Pt₃RhV₂ (Pmm2); r²SCAN (remark: metallic, and in good metals electrons carry most of the heat); bulk over shear modulus: 2.25; longitudinal sound speed: 5.11 km/s; transverse sound speed: 2.70 km/s; mean sound speed: 3.02 km/s; Debye temperature: 370 K; minimum lattice thermal conductivity: 0.99 W/(m K)